Calculated properties

## NaGeP (space group P3m1)
PBEsol results
elastic constant C13: 15.98 GPa
elastic constant C33: 61.45 GPa
elastic constant C44: 15.32 GPa
Poisson's ratio (Hill average): 0.239
longitudinal speed of sound in a polycrystal: 4.857 km/s
transverse speed of sound in a polycrystal: 2.845 km/s

## Pd$_3$TeS$_5$ (space group Cm)
rVV10 results
bulk modulus: 43 GPa

## Ge$_4$PbC$_3$ (space group P3m1)
PBEsol results
bulk modulus: 99 GPa

## LaHfPd2 (space group P4/mmm)
MACE-MPA-0 (machine-learned potential) results
energy of formation: -0.70 eV/atom

## Cu$_2$YGaS$_4$ (space group I$\bar{4}$), in the Cu$_2$InGaS$_4$ lattice
PBEsol results
remark: without LO-TO splitting
top optical phonon: 366 cm-1

## LuHfTaO$_6$ (space group P4$_2$nm)
DD-r2SCANH results
computed smallest direct gap: 6.009 eV

## SrP (space group P-6m2), on the lattice of CaP
optB86b-vdW results
computed band gap: 0.39 eV

## ZrTaW2Ge2 (space group P4mm)
r2SCAN results
energy of formation: -0.24 eV/atom

## TiAgZn2 (space group Fm-3m)
LDA results
energy of formation: -0.15 eV/atom

## Sn4Se3S3 (space group P2/m)
LDA results
volume: 23.1 Å³/atom

## Hf$_3$SSe$_3$Te$_2$ (space group P3m1)
rVV10 results
elastic constant C33: 42.07 GPa
elastic constant C44: 10.65 GPa
Poisson's ratio (Hill average): 0.241

## Sm2ZnIn (space group P4/mmm)
PBEsol results
density of states within about 0.2 eV of the Fermi level: 4.428 states/eV per atom
mean Fermi velocity: 0.661 10⁵ m/s
spin polarisation near the Fermi level: 86.12 %
largest spin moment on one atom: 5.686 μB